RuPdAl₂ in P4/mmm by PET-OMAD-S (machine-learned potential) (remark: doubtful: the cell and its end members may not have kept one structure) -> mixing energy relative to PdAl and RuAl in the Pm3̄m structure -83.01 meV atom⁻¹
RuPd₃Al₄ in Im3̄m by LAK (remark: doubtful: it includes the strain energy of another functional's geometry) -> mixing energy relative to PdAl and RuAl in the Pm3̄m structure -27.94 meV atom⁻¹